Computed values

monoclinic Sc2AlInN4 (P2/m, No. 10) | LDA | conduction-band effective mass: 0.40 m₀
L12 TiNi3 (Pm-3m), (111) surface, 6.2 Å film | r2SCAN | avg. NN distance r_NN: 2.487 Å | separation of the film's two opposite outermost atomic planes: 4.080 Å | minimum atomic pair distance r_min: 2.479 Å
B3 beryllium sulfide, (110) face, 15.5 Å thick | PBEsol | E_vac − E_VBM: 6.43 eV
cubic TiNi5 (F-43m, No. 216), neutral antisite nickel on the titanium sublattice (Ni_Ti), cell size N_atoms = 24 | LDA | near-Fermi-level density of states (DOS, window half-width ≈ 0.4 eV): 1.267 states/eV per atom
orthorhombic Ba2CdAs2 (Cmc2_1, No. 36), (100) face, 4.6 Å thick | WC | E_vac − E_VBM: 2.53 eV
fcc tin, (111) face, 16.4 Å thick | LDA (remark: doubtful: it includes the strain energy of another functional's geometry) | E_surf: 0.49 J m⁻² [measured: Sn (I41/amd): mean surface energy 0.69 J/m²]
orthorhombic Mg2BiSb3O12 (Cmm2, No. 35), neutral vacant magnesium site (Va_Mg) (site 1 of 2), cell size N_atoms = 36 | r2SCAN | net magnetic moment of the simulation cell (spin only): 1.903 Bohr magnetons | largest local spin magnetic moment μ_spin: 0.464 Bohr magnetons
cubic WAl12 (Im-3, No. 204), (001) face, 3.8 Å thick | PET-OMat-S (machine-learned potential) | E_surf: 1.23 J m⁻²
trigonal Cd2SnSe3 (P-3m1, No. 164), neutral tin interstitial (Sn_i), 24-atom supercell, referenced to the pure elements | PBE | ΔE_f: 2.62 eV
hexagonal In2SeS (P-6m2, No. 187) | PBE+D3(BJ) | formation energy per atom: -0.54 eV atom⁻¹
rhombohedral Sn2SSe (R-3m, No. 166), (11-20) face, 8.3 Å thick | HSE06 | E_vac − E_VBM: 4.84 eV
rhombohedral Ru4GeSi3 (R3, No. 146), substitutional gallium impurity at the germanium site (Ga_Ge), 1 out of 4 | PBEsol | energy of substitution: -0.01 eV